{"compound": "tetragonal AgZrZn2", "space_group": "#123", "method": "GGA-PBEsol", "calculated energy band gap [eV]": 0.00}
{"compound": "orthorhombic Al3P2As", "space_group": "#44", "method": "DFT-LDA", "incompressibility [GPa]": 85}
{"compound": "rhombohedral Y2Ga2Se", "space_group": "#166", "method": "TM", "average volume per atom [Å^3/atom]": 21.7}
{"compound": "tetragonal LaScCu2O2Te2", "space_group": "#99", "method": "GGA-PBEsol", "electron effective mass m* [m₀]": 0.88}
{"compound": "orthorhombic Sm6Zn2CuAl3", "space_group": "#65", "method": "GGA-PBEsol", "average DOS within approximately ±0.4 eV of the Fermi level [states/eV per atom]": 3.749, "spin polarization near the Fermi level [%]": 83.52, "highest spin moment of any atom [μ_B]": 5.621, "ΔH_mix relative to Sm2ZnAl (P4/mmm) and Sm2CuAl (P4/mmm) [meV per atom]": 3.764}
{"compound": "tetragonal HgPbS2", "space_group": "#115", "system": "pressure: 1 GPa", "method": "PBE0+SOC", "lowest ω_opt(Γ) (< 0 if imaginary) [cm^-1]": 18.41}
{"compound": "tetragonal Cu2InGaTe4", "space_group": "#82", "method": "MACE-MPA-0 (machine-learned potential)", "remark": "without LO-TO splitting", "highest phonon wavenumber at q = 0 (without LO–TO splitting) [cm^-1]": 179}
{"compound": "trigonal Mg2EuAs2", "space_group": "#164", "method": "r²SCAN+SOC", "average DOS within approximately ±0.2 eV of the Fermi level [states/eV per atom]": 0.869, "highest spin moment of any atom [μ_B]": 6.512, "max. abs. orbital moment on a single atom [μ_B]": 0.219}
{"compound": "rhombohedral IrNi", "space_group": "#166", "method": "PBEsol+DMFT", "long-time d-shell moment in the paramagnet (maximum over sites) [μ_B]": 0.176, "maximum short-time (τ = 0) d-shell moment [μ_B]": 1.046, "quasiparticle mass enhancement": 1.380}
{"compound": "rhombohedral CdCrF6", "space_group": "#148", "method": "HSE", "highest spin moment of any atom [μ_B]": 1.735}
{"compound": "tetragonal Y2ScRh3", "space_group": "#123", "method": "HSE", "formation energy from the elements [eV per atom]": -1.09}
{"compound": "cubic Sc4PSe3", "space_group": "#221", "system": "-1% isotropic strain within the (111) plane", "method": "HSE03", "average volume per atom [Å^3/atom]": 19.5}
{"compound": "Sr2ZnO2ClBr", "space_group": "I4mm", "method": "r²SCAN+D3(BJ)-ATM", "lowest ω_opt(Γ) (< 0 if imaginary) [cm^-1]": 84.68, "direction-averaged optical dielectric constant": 3.646, "long-wavelength refractive index n∞ averaged over polarisation directions": 1.909, "optical birefringence (extraordinary minus ordinary)": 0.001}
{"compound": "orthorhombic Pb4S3Se", "space_group": "#47", "method": "r²SCAN", "formation energy from the elements [eV per atom]": -0.68}
{"compound": "monoclinic Hg2Cd2Se3Te", "space_group": "#6", "system": "-1.5% isotropic strain within the (100) plane", "method": "LAK", "remark": "doubtful: the gap is so narrow that the bands may be crossed or inverted", "calculated direct band gap [eV]": 0.032}
{"compound": "C49 zirconium disilicide", "method": "GGA-PBEsol", "average DOS within approximately ±0.2 eV of the Fermi level [states/eV per atom]": 0.230}
{"compound": "monoclinic Na2LaBiS4", "space_group": "#10", "method": "r²SCAN", "remark": "doubtful", "electron effective mass m* [m₀]": 0.41}
{"compound": "hcp Ir", "space_group": "P63/mmc", "method": "TPSS", "remark": "doubtful", "Fermi-surface average of vF [10⁵ m/s]": 5.242}
{"compound": "orthorhombic InGa2AlP2N2", "space_group": "#25", "method": "HSE", "average DOS within approximately ±0.4 eV of the Fermi level [states/eV per atom]": 0.051}
{"compound": "cadmium(II) telluride (CdTe)", "system": "uniaxially strained by +3% along [110]", "method": "GGA-PBEsol", "lowest ω_opt(Γ) (< 0 if imaginary) [cm^-1]": 137.0}
{"compound": "tetragonal AgBiF4", "space_group": "#141", "system": "+0.8% isotropic strain within the (001) plane", "method": "CAM-B3LYP", "lowest ω_opt(Γ) (< 0 if imaginary) [cm^-1]": -38.00}
{"compound": "cubic YGaF6", "space_group": "#225", "method": "r²SCAN", "remark": "without LO-TO splitting", "highest phonon wavenumber at q = 0 (without LO–TO splitting) [cm^-1]": 654}
{"compound": "orthorhombic Ti2Ir2Rh3Pt", "space_group": "#69", "method": "RPA@r²SCAN", "ΔH_mix relative to TiIrPt2 (P4/mmm) and TiIrRh2 (P4/mmm) [meV per atom]": -31.75}
{"compound": "trigonal In2PAs", "space_group": "#156", "method": "r²SCAN+D4", "remark": "doubtful: it includes the strain energy of another functional's geometry", "formation energy from the elements [eV per atom]": -0.36}
{"compound": "tetragonal Cs2GeF2Cl4", "space_group": "#139", "method": "HISS", "calculated direct band gap [eV]": 5.260}
{"compound": "monoclinic Ba2N2Cl", "space_group": "#15", "method": "r²SCAN", "calculated energy band gap [eV]": 0.00}
{"compound": "tetragonal CoPtSi4", "space_group": "#123", "system": "pressure: 9 GPa", "method": "GGA-PBEsol", "room-temperature resistivity [μΩ-cm]": 13.0}
{"compound": "monoclinic BeP", "space_group": "#12", "method": "HSE", "calculated energy band gap [eV]": 0.00}
{"compound": "monoclinic Sc2Ti2O7", "space_group": "#12", "method": "PET-OMAD-S (machine-learned potential)", "G_Hill [GPa]": 46.34, "E_VRH [GPa]": 125.0, "maximum zone-centre vibrational frequency of the computational cell [cm^-1]": 866.8, "ν_VRH": 0.349, "longitudinal wave velocity of the polycrystalline aggregate [km/s]": 7.584, "transverse elastic wave velocity in the polycrystal [km/s]": 3.656}
{"compound": "tetragonal MoPt2", "space_group": "#139", "method": "PBEsol+DMFT", "long-time d-shell moment in the paramagnet (maximum over sites) [μ_B]": 0.346, "maximum short-time (τ = 0) d-shell moment [μ_B]": 1.825, "quasiparticle mass enhancement": 1.284}
{"compound": "hexagonal LaAl3C3", "space_group": "#194", "method": "GGA-PBEsol", "average volume per atom [Å^3/atom]": 13.3}
{"compound": "NbCo5", "space_group": "Cmmm", "method": "GGA-PBEsol", "net magnetization [Bohr magnetons per atom]": 0.78}